Calculated properties

| formula | symmetry | case | method | remark | substitution energy [eV] |
|---|---|---|---|---|---|
| paraelectric SbSI | Pnma | Cd substituting for Sb, 1 in 8 | r²SCAN+D4 | - | 0.6 |
| Li2TlI3 | P-4m2 | substitutional Hg on the Tl site (Hg(Tl)), substituted fraction x = 1/4 | DFT (LDA) | doubtful: it includes the strain energy of another functional's geometry | 2.0 |
| chalcopyrite cadmium tin diarsenide | - | substitutional Li on the Cd site (Li(Cd)), substituted fraction x = 1/8 | DFT (PBEsol) | doubtful | -0.1 |
| LN-type zinc metatitanate | - | substitutional W on the Zn site (W(Zn)), substituted fraction x = 1/8 | DFT (PBEsol) | - | 1.7 |
| Zn2Si3O8 | C2/m | substitutional Cd on the Zn site (Cd(Zn)), substituted fraction x = 1/6 | hybrid DFT (HSE06) | - | 1.7 |
| Ti5Al2C3 | R-3m | substitutional Cr on the Al site (Cr(Al)), substituted fraction x = 1/8 | DFT (PBEsol) | - | 2.4 |
| magnesium orthogermanate (Mg2GeO4) | Fd-3m | substitutional Sn on the Ge site (Sn(Ge)), substituted fraction x = 1/8 | hybrid DFT (HSE06) | doubtful: it includes the strain energy of another functional's geometry | 0.9 |
| 2H-niobium disulphide | P6_3/mmc | substitutional La on the Nb site (La(Nb)), substituted fraction x = 1/8 | r²SCAN+D3(BJ) | doubtful: it includes the strain energy of another functional's geometry | 0.9 |
| YCuIn | P31m | substitutional Fe on the Cu site (Fe(Cu)) (next to 3 In and 6 Y), substituted fraction x = 1/9 | DFT (PBEsol) | - | 0.9 |
| Ag2FeSnSe4 | Pmn2_1 | substitutional vanadium on the Sn site, substituted fraction x = 1/4 | r²SCAN+rVV10 | doubtful: it includes the strain energy of another functional's geometry | -0.5 |
| Mg4Au2Sn | R-3m | In substituting for Sn, 1 in 4 | DFT (LDA) | doubtful: it includes the strain energy of another functional's geometry | -0.1 |
| zincblende gallium(III) arsenide | F-43m | substitutional In on the Ga site (In(Ga)), substituted fraction x = 1/27 | SevenNet-l3i5+D3(BJ) (machine-learned potential) | - | 0.4 |